Computed values

Zn4Te3Se (I-42m) by r2SCAN => magnetic moment 0.0 μB per atom
Ge2Se5 (C222_1) by r2SCAN+rVV10 => magnetic moment 0.0 μB per atom
Pd7Li (Fm-3m) by r2SCAN (remark: the magnetic order is undecided) => magnetic moment 0.2 μB per atom
W4Ge3 (I4/mmm) by r2SCAN => magnetic moment 0.0 μB per atom